Calculated properties

With PBEsol + Landauer transport, we obtain for interstitial C at the asymmetric 61.9° grain boundary (1 -5 5)/(-7 -1 1) (Σ17) in bcc Mo (site ranked 3 of 64 from the most stable by a learned potential, 0.71 solute atoms per nm²) (remark: the same calculation in r2SCAN missed its lab check on pure metals' clean boundaries) a segregation-induced change in GB specific resistance of -0.019 fΩ m², an area-specific resistance of 0.880 fΩ m², a ⟨R⟩ for electrons impinging from the (1 -5 5) grain of 51.0 %, a ⟨R⟩ for electrons impinging from the (-7 -1 1) grain of 53.5 % and a G/A (Landauer) of 0.5938 ×10¹⁵ S/m².